With r2SCAN+U shifted to the HSE06 gap, we obtain for CaYV2O6 (#4) a refractive index in the long-wavelength limit of 2.44, a high-frequency relative permittivity of 5.96, a RI at 589 nm of 3.87, a long-wavelength Δn of 0.349, a birefringence Δn at 589 nm of 2.145 and a lowest photon energy with direct absorption coefficient α_dir ≥ 1 μm⁻¹ of 2.07 eV.
With r2SCAN+rVV10, we obtain for BaZr2Bi2 (I4/mmm) (remark: metallic, and in good metals electrons carry most of the heat) a Pugh's ductility index (B/G) of 2.00, a longitudinal speed of sound of 3.26 km s⁻¹, a transverse sound velocity of 1.79 km s⁻¹, an average sound velocity of 1.99 km s⁻¹, a Debye temperature (Θ_D) of 188 K and a minimum phonon thermal conductivity of 0.38 W/m-K.
Calculations on Sc3Cu2Zn (P-3m1) with r2SCAN yield a mean net atomic charge of Sc from Bader analysis of 1.48 e, a mean net atomic charge of Cu from Bader analysis of -1.53 e and a mean net atomic charge of Zn from Bader analysis of -1.39 e.
Calculations on Tl3Sc2CrTe6 (#12) with r2SCAN+rVV10 yield a heat of formation of -0.84 eV per atom.
Calculations on Hf3ZrRh2 (#123) with r2SCAN yield a mean atomic volume of 18.9 Å³/atom.
With r2SCAN+rVV10, we obtain for C16H15FN2O4 (#2) an E above hull of 262 meV/atom, a cohesive energy of 5.01 eV per atom and a D_calc of 1.43 g/cm^3.
With HSE06, we obtain for C18H18O6Zn (C2) a calculated smallest direct band-gap energy E_g,dir of 3.88 eV and a calculated energy gap including spin-orbit interaction of 3.64 eV.
Calculations on HfZrTiIn (#129) with r2SCAN yield a mean net atomic charge of Hf from Bader analysis of 0.28 e, a mean net atomic charge of Zr from Bader analysis of 0.54 e, a mean net atomic charge of Ti from Bader analysis of 0.55 e and a mean net atomic charge of In from Bader analysis of -1.37 e.